Formula; Case; Theory; Remark; Chemical shift ΔEb of the fluorine 1s binding energy relative to fluorine bonded to fluorine in F2 vapour [eV]; F 1s XPS shift, initial-state part (ref. F bonded to F in F2 gas) [eV]; Screening contribution to the F 1s binding energy shift vs. F bonded to F in gaseous F2 [eV]
amorphous HfO2 with a surface fluorine density of 6.7 nm⁻²; F atom (bonded to Hf of the surface) of reacted F2 (split into 2 × F (on Hf)), coverage 0.84 × 10¹⁴ cm⁻²; r²SCAN ΔSCF on r²SCAN+rVV10 geometries; "not checked against measurements; one small patch, and a learned potential made the glass; the surface is metastable, as it has a lower form; other products may be lower"; -7.61; -4.74; -2.87